compound & symmetry & theory & surface energy γ [J m⁻²] \\
\hline
S₂O₅F₂(110) slab & P-42₁c, tetragonal & r2SCAN+rVV10 & 0.10 \\